| formula | system | theory | result |
|---|---|---|---|
| second transition state in the aqueous cleavage of the Si-H bond of Si(SiH3)3-H (a cluster model of silicon) by water (helped by NH3) | 3 further explicit waters, etchant at 1 mol/L, associative path; at this point: Si-H breaks and 2 H transfers | B3LYP-D4/C-PCM | Si-H bond distance (bond to the leaving group) 2.106 angstrom; absolute value of the imaginary frequency 663 cm^-1 |
| first intermediate in the aqueous oxidation of the Si-H bond of Si(SiH3)(OH)2-H (a cluster model of silicon) by peracetic acid | 3 further explicit waters, etchant at 1 mol/L, multistep oxidation; at this point: adduct | B3LYP-D4/C-PCM | Si-H bond distance (bond to the leaving group) 1.488 angstrom |